compound; system; functional; remark; log10 of the uptake rate on O-covered Ru over that on HfO2 (250 °C); log10 of the uptake rate on O-covered Ru over that on HfO2 (400 °C)
Ru(0001), with a quarter layer of O in hcp hollows (2×2) versus amorphous HfO2 with 6.7 OH per nm²; initial uptake of MoO2Cl2 with no inhibitor, precursor partial pressure 10 Pa; transition-state theory on rev-vdW-DF2//r²SCAN+rVV10 (no better than guessing on published processes); "this method missed its lab check on sticking probabilities; first steps on ideal surfaces, not a film's selectivity; one patch of a glass that a learned potential made; this approach missed its lab check on selectivity; uptake on O-covered Ru may be too high"; 0.0; 0.0